First-principles data

HSE06 predicts that the (N(O) + N(O)) complex in monoclinic zirconia in #14 (charge +2, spin 1, on the O site with 3 Zr at a mean 2.09 Å and the O site with 3 Zr at a mean 2.09 Å, about C1 symmetry, nucleus: Zr with 6 O at 2.08 to 2.26 Å and 1 N at 2.29 Å, 3.04 Å from the atom with the most spin) (remark: the ground state is unsure) has a net f spin on the atom (in its PAW sphere) of 0.001 electrons.

HSE06 predicts that the La(Hf) defect in HZO in #7 (polar orthorhombic phase, Hf and Zr in alternate (001) planes, charge +1, spin 1, about C1 symmetry, nucleus: Zr with 7 O at 2.03 to 2.28 Å, 8.3 Å from the atom with the most spin) (remark: a lower, rearranged state exists; the defect's images may have set the spin's place) has a net f spin on the atom (in its PAW sphere) of 0.001 electrons.